Calculated properties

crystal; case; functional; remark; result
CF4 adsorbed on amorphous InGaZnO4 with 6.9 OH per nm²; coverage 0.86 per nm², intact; r2SCAN+rVV10; "one small patch, and a learned potential made the glass; the surface is metastable, as it has a lower form"; "sum of the net atomic Bader charges over the adsorbate -0.03 e; vacuum energy level shift on adsorption -0.04 eV"
AlMe2(OiPr) adsorbed on Ir(111), with a quarter layer of O in fcc hollows (2×2); coverage 0.98 per nm², intact; r2SCAN+rVV10; at best metastable, as a reacted form is lower in r2SCAN+rVV10; "sum of the net atomic Bader charges over the adsorbate 0.27 e; ΔΦ -0.45 eV"
W(CO)6 adsorbed on bare Mo(110); coverage 0.89 per nm², intact; r2SCAN+rVV10; partly dissociated, with a bond stretched by over 18%; "sum of the net atomic Bader charges over the adsorbate -3.18 e; ΔΦ 0.29 eV"
CC(O)O/Ru(0001) adsorption system; -; rev-vdW-DF2; -; "Bader net charge Q_ads -1.01 e; Δφ on adsorption at 1.02 nm² per adsorbate 0.92 eV; maximum harmonic vibrational wavenumber of the adsorbate 1714 1/cm"
atomic H adsorbed on fluorinated monoclinic ZrO2(001), with 7.5 bridging F per nm²; coverage 0.93 per nm²; r2SCAN+rVV10; -; "sum of the net atomic Bader charges over the adsorbate 0.62 e; vacuum energy level shift on adsorption -0.44 eV; magnitude of the net Hirshfeld spin moment on the adsorbate 0.00 μB"
CH(ads) on PtSi(011) (b < a < c setting) with outermost Si layer; -; rev-vdW-DF2; the surface itself rearranges; "Bader net charge Q_ads -1.39 e; Δφ on adsorption at 1.58 nm² per adsorbate -0.12 eV; maximum harmonic vibrational wavenumber of the adsorbate 3041 1/cm"
Co(CO)3(NO) on the 2×1 Si(100) surface, each dimer half OH- and half H-terminated, with the OH ends all on one side of the row; coverage 0.85 × 10¹⁴ cm⁻², molecular state; r2SCAN+rVV10; at best metastable, as a reacted form is lower in r2SCAN+rVV10; "sum of the net atomic Bader charges over the adsorbate -0.01 e; vacuum energy level shift on adsorption -0.03 eV"
BN on tetragonal WSi2(112) with Si termination; -; rev-vdW-DF2; the surface itself rearranges; "Bader net charge Q_ads -1.70 e; Δφ on adsorption at 1.24 nm² per adsorbate 0.00 eV; maximum harmonic vibrational wavenumber of the adsorbate 1310 1/cm"
SiCl2CH2CHCH2(ads) on IrSi(011) (b < a < c setting) with outermost Si layer; -; rev-vdW-DF2; some starts fell apart, so it may be short-lived; "Bader net charge Q_ads -0.90 e; Δφ on adsorption at 1.57 nm² per adsorbate -0.24 eV; maximum harmonic vibrational wavenumber of the adsorbate 2978 1/cm"
RhCp(CO)2 adsorbed on Rh(111) precovered with 1.3 (Cp) per nm²; cell cross-section 1.57 nm^2; rev-vdW-DF2; it may split as it lands; "Bader net charge Q_ads -0.29 e; Δφ on adsorption -0.19 eV; maximum harmonic vibrational wavenumber of the adsorbate 3160 1/cm"
atomic H adsorbed on Co/Si-terminated CoSi(100) precovered with 12.8 Si per nm²; 1.17 nm² cell; rev-vdW-DF2; the surface itself rearranges; "Bader net charge Q_ads -0.64 e; Δφ on adsorption 0.08 eV; maximum harmonic vibrational wavenumber of the adsorbate 2016 1/cm"
CH3C(N)NC(CH2)CH2O/Cu(111) adsorption system; -; rev-vdW-DF2; -; "Bader net charge Q_ads -1.43 e; Δφ on adsorption at 0.9 nm² per adsorbate -0.97 eV; maximum harmonic vibrational wavenumber of the adsorbate 3141 1/cm"